Simulation summary

1. Cs3AuI2 in I4/mmm: DFT-r2SCAN electron effective mass 0.58 electron masses
2. LiYNiSi in F-43m: DFT-HSE06 lowest optical phonon at the zone centre (negative if imaginary) 167.5 cm⁻¹
3. BaPtZn2Ga in I4mm: DFT-PBEsol calculated band gap 0.0 eV
4. HfVSnS6 in R3: HSE06+D3(BJ) density of states within about 0.2 eV of the Fermi level 0.245 states/eV per atom
5. YCuIn5 in P4/mmm: PET-OMAD-S (machine-learned potential) (remark: without LO-TO splitting) highest zone-center phonon 173 cm⁻¹
6. FeB-type HfSi, at 2.5 GPa: DFT-r2SCAN calculated band gap 0.0 eV
7. AlBN2 in Cm: rev-vdW-DF2 volume 9 Å³ per atom
8. CsInBr3 in Imm2: SG4 (remark: doubtful: it includes the strain energy of another functional's geometry) formation energy -1.3 eV per atom
9. Mg3Pd6Ag2Au in C2/m: EAM (force field) (remark: doubtful: it relaxed to a cell whose proportions differ from the given one's by over 8%) volume 17 Å³ per atom
10. Co2AgGa2 in P-3m1: DFT-r2SCAN density 8.113 g/cm³, mean distance to the nearest neighbour 2.440 Å, lattice constant a 4.231 Å, lattice constant c 4.822 Å, mean distance from the Co site to its 8 nearest neighbours 2.530 Å
11. CaZnSn in P4/nmm: DFT-r2SCAN density of states within about 0.2 eV of the Fermi level 0.153 states/eV per atom, Drude plasma energy (mean over directions) 2.483 eV, Drude plasma energy (in the basal plane) 2.942 eV, Drude plasma energy (along c) 1.086 eV, resistivity times mean free path, ρλ (mean over directions) 50.19 10⁻¹⁶ Ω m², resistivity times mean free path, ρλ (in the basal plane) 38.61 10⁻¹⁶ Ω m²
12. ZnAlBTe4 in I-4: r2SCAN+D4 (remark: doubtful: it includes the strain energy of another functional's geometry) formation energy -0.2 eV per atom
13. Bi2Te3 in R3m: DFT (LDA) calculated band gap 0.2 eV; vs measured: Bi2Te3 (R-3m): band gap = 0.14 eV (300 K, optical absorption)
14. MgZrFe4 in F-43m: optB88-vdW volume 14 Å³ per atom
15. GeSi3 in Pmma, +2% uniaxial strain along [100], other dimensions held: SevenNet-l3i5 (machine-learned potential) energy relative to the unstrained cell 3.906 meV/atom, uniaxial stress, positive in tension 2.904 GPa
16. Mg3Zn2Se5 in I-4m2: DFT-PBEsol (remark: doubtful: two programs disagree under PBEsol) lowest optical phonon at the zone centre (negative if imaginary) 46.05 cm⁻¹
17. PbHg2ZnS4 in I-42m, on the lattice of CdHg2ZnS4: PET-OMAD-S (machine-learned potential) lowest optical phonon at the zone centre (negative if imaginary) -28.89 cm⁻¹
18. HfIrPdIn in F-43m: DFT-PBEsol volume 17 Å³ per atom
19. CdLaCuGa2 in I-4m2: MACE-MPA-0 (machine-learned potential) formation energy -0.4 eV per atom
20. RbCsMgBr4 in I4mm: BLYP electron effective mass 0.37 electron masses
21. AuPd4In in P3m1, on the lattice of AuAg4In: DFT-r2SCAN Drude plasma energy (mean over directions) 4.370 eV, Drude plasma energy (in the basal plane) 4.603 eV, Drude plasma energy (along c) 3.861 eV, resistivity times mean free path, ρλ (mean over directions) 12.22 10⁻¹⁶ Ω m², resistivity times mean free path, ρλ (in the basal plane) 9.906 10⁻¹⁶ Ω m², resistivity times mean free path, ρλ (along c) 22.90 10⁻¹⁶ Ω m²
22. Ca3V2O8 in C2/m: N12 formation energy -2.7 eV per atom; vs measured: Ca3V2O8 (R3c): formation enthalpy = -3782.5 kJ/mol (298 K)
23. MgHf3N4 in Pm-3m: PET-MAD-S 1.6 (machine-learned potential) volume 11 Å³ per atom
24. TiWRu2 in Cmcm: OFR2 calculated band gap 0.0 eV